Ba2Ag5Ga4 (space group Fmmm) by r²SCAN => wavelength (dip in reflectance) 470 nm, reflectance (dip in reflectance) 54 %
ThCrB4 (space group Pbam) by r²SCAN (remark: metallic, and in good metals electrons carry most of the heat) => bulk over shear modulus 1.14, longitudinal sound speed 7.42 km/s, transverse sound speed 4.72 km/s, mean sound speed 5.19 km/s, Debye temperature 700 K, minimum lattice thermal conductivity 1.9 W/(m K)
C12H22Co5O14 (space group P-1) by HSE06 => computed least direct gap 4.66 eV
Pd15Zn4Bi (space group P4/mmm) by r²SCAN => states at the Fermi level per eV per atom of its element (Pd 4d) 0.92, states at the Fermi level per eV per atom of its element (Zn 3d) 0.013, states at the Fermi level per eV per atom of its element (Bi 6s) 0.038, states at the Fermi level per eV per atom of its element (Bi 6p) 0.28